[r2SCAN meta-GGA] RuAsTe (#14): hull distance = 0.0 meV/atom, atomisation energy per atom = 4.29 eV/atom, crystal density = 8.43 g/cm^3, formation energy with SOC = -0.468 eV/atom [measured: density = 8.58 g/cm³ (arsenopyrite type, 298 K, X-ray density)]